We ran AM05 on a film with its surfaces parallel to the (11-20) planes of ordered ZrZnGa₀.₅Al₀.₅ (≈8 Å thick, Al → Sn substitution at the outermost Al sites) and found that its work function is 4.10 eV.
We ran DFT-r2SCAN on Ni₃P(001) in Cmcm (9.9 Å slab) and found that its work function is 4.11 eV.
We ran HSEsol+SOC on Mg₆In₂Ga(10-10) in P-62m (20.8 Å slab) and found that its work function is 3.99 eV.
When MgIr₂O₆(001) in P4₂/mnm (4.6 Å slab) is calculated with DFT (LDA), the work function is 5.60 eV.
We ran DFT-r2SCAN on TiRhZn(11-20) in P-3m1 (4.3 Å slab) and found that its work function is 4.06 eV.
When the (110) surface of Y4IrAg3 in P4/mmm (4.9 Å film) is calculated with vdW-DF-C09, the work function is 2.63 eV.
We ran HSEsol on SrPtGa₃(100) in Cmcm (6.3 Å slab) and found that its work function is 4.04 eV.
When Sc₃Zn₄Al₂(110) in C2/m (7.7 Å slab) is calculated with r2SCAN+D3(BJ)-ATM, the work function is 4.13 eV.
When Ag₄Al₇(001) in C2/m (13.1 Å slab) is calculated with BEEF-vdW, the work function is 4.47 eV.
When a sheet of PtSn2V2Se10 in Cm (2 layers) is calculated with DFT-HSE06 (remark: not the ground state; doubtful: this k-mesh is coarse for a metal), the work function is 6.16 eV.
We ran vdW-DF-cx on TiVRuSn(110) in F-43m (8.9 Å slab) and found that its work function is 4.02 eV.
When a film with its surfaces parallel to the (100) planes of Ir₂CoNi (≈7 Å thick, Co → Ru substitution at the outermost Co sites) is calculated with DFT-HSE06 (remark: doubtful), the work function is 4.93 eV.